DFT results

| compound | symmetry | method | remark | result |
|---|---|---|---|---|
| Ga2ZrO5 | Cmcm | r²SCAN | - | bulk modulus B 161 GPa |
| Mn11NiP23N | P1 | r²SCAN | the magnetic order is undecided | maximum local magnetic moment 2.58 μ_B; net magnetization 0.10 T; spin polarization ratio at the Fermi energy (absolute value) 2 %; energy of the lowest non-ferromagnetic order relative to the ferromagnetic state -37 meV per magnetic atom |